aqueous-phase reaction between H₂O and Ge(OH)₂(GeH₃)₂ forming GeH₄ and Ge(OH)₃(GeH₃), undissociated species, c = 1 mol/L, pure H2O as implicit solvent only / DLPNO-CCSD(T)/CBS//B3LYP-D4 plus ωB97M-V/SMD solvation (remark: checked against only a few measurements) / ΔG_rxn at 25 °C: -22.3 kJ mol⁻¹
reaction Ru(Me-amd)2* → Ru(Me-amd)* + Me-amd* on Ru(10-11), Me-amd: N,N'-dimethylacetamidinate / rev-vdW-DF2 (remark: a much lower path may exist; DFT didn't follow the whole path) / ruthenium-nitrogen distance in the activated complex (bond being broken): 2.95 Å / imaginary frequency of the transition state (magnitude, rigid slab): 124 cm^-1 / net charge on the adsorbate at the saddle point (Bader partitioning): -0.77 e / zero-point energy correction to the forward activation energy: -0.06 eV
1T-HfS₂ [P3̄m1, No. 164], Zn incorporated on the Hf sublattice (Zn_{Hf}) / r2SCAN+rVV10 with HSE06 band edges (remark: a further charge may be stable) / maximum stable charge state: 0.00 e / minimum stable charge q_min: -2 e
wurtzite GaN with 25% Mg and 25% Ti on the cation sublattice, zero external stress, single Ga₂₄Mg₁₂Ti₁₂N₄₈ SQS cell, lowest-lying free (unconstrained) switching path found, 48-f.u. cell / HSE06 on r2SCAN+rVV10 geometries (remark: not checked against measurements) / ferroelectric switching energy barrier: 75.6 meV per formula unit
clean Si(001)-2x1, one subsurface Sb just under the site, reaction SiH2Cl2(g) → SiHCl2* + H* (dissociative adsorption) at the two atoms of one dimer (bare Si and bare Si), cell cross-section 2.36 nm² parallel to the surface / RPBE//r2SCAN+rVV10 (remark: not checked against measurements) / adsorption energy prior to reaction, negative for binding: 0.17 eV / E(product) − E(separated reactants): -1.42 eV
SiN:H (Si-rich, amorphous, H content 13 at.%, model Si₅₂N₅₆H₁₆), reaction Si-N + H2O → Si-OH + H-N of one molecule with one Si-N bond, at one 1.78 Å bond selected for its low-energy transition state, attacked Si coordinated to 3 N and 1 Si, leaving N to 3 Si at 103° and 113° to that bond / r2SCAN+rVV10 (remark: not checked against measurements; the glass is a bond-switching model) / energy of the pre-reaction complex relative to the gas-phase molecule and the bare glass: -0.63 eV
gaseous SiMe2(NHtBu), name: (tert-butylamido)dimethylsilicon / r2SCAN-D4//ωB97X-D3(BJ) (remark: not checked against measurements) / VIE: 6.52 eV / first adiabatic ionization energy: 5.49 eV / vertical electron affinity EA_v: 0.11 eV / AEA: 0.69 eV / VDE of the anion: 1.45 eV
the gas-phase reaction AsMe2Et → AsMe2 + Et / ωB97M(2)//PBE0-D3(BJ) / bond strength as the dissociation enthalpy at T = 298 K: 268.8 kJ mol⁻¹
the gas-phase addition WOF4 + HI → W(OH)F4I / transition-state theory with Eckart tunneling on ωB97M-V//ωB97X-D3(BJ) (remark: not checked against measurements; may be far slower at low pressure) / high-pressure-limit log₁₀(reaction efficiency per collision) at 100 °C: -17.9 / high-pressure-limit log₁₀(reaction efficiency per collision) at 200 °C: -14.9 / high-pressure-limit log₁₀(reaction efficiency per collision) at 300 °C: -13.0 / high-pressure-limit log₁₀(reaction efficiency per collision) at 400 °C: -11.5
amorphous HfO₂ with 6.7 OH/nm², HfCl4 adsorbed on a full inhibitor layer of (dimethylamino)trimethylsilane (bound by SiMe3(NMe2) + H* → SiC3H9* + C2H7N; 2.5 per nm²), less one molecule per cell,, 1.19 nm² supercell, gas pressure 10 Pa / transition-state theory on ωB97M-V//r2SCAN+rVV10 (remark: not checked against measurements; one patch of a glass that a learned potential made; with estimated vibrations) / base-10 logarithm of the equilibrium fractional coverage of the intact adsorbate at 250 °C, without reactions: 0.0
H-covered Si(001)-2×1, reaction SnCl4(g) + H* → SnCl3* + HCl(g) (exchange with a surface group; the two bonds swap partners) at a surface Ge atom next to Ge, 2.36 nm² cell / HSE06-D3(BJ)//r2SCAN+rVV10 (remark: not checked against measurements; other bonds change too) / Ea from the adsorbed state: 1.06 eV / apparent barrier referenced to separated reactants: 0.51 eV / backward barrier from the adsorbed products: 1.59 eV / overall reaction barrier, maximum energy rise from any state to a subsequent state, including product desorption: 1.06 eV
α-Al₂O₃, O self-interstitial (Oᵢ), charge +2, spin 1, about C1 symmetry, nucleus: O with 4 Al at 1.88 to 2.02 Å, 3.48 Å from the atom with the most spin / r2SCAN on HSE06 geometries (remark: a lower, rearranged state exists; the ground state is unsure; in a test radical the isotropic part was over 25% off the all-electron value) / ¹⁷O hyperfine coupling (Axx + Ayy + Azz)/3: -3.81 MHz / electron–nuclear dipolar coupling constant T for ¹⁷O (A∥ = A_iso + 2T): -2.61 MHz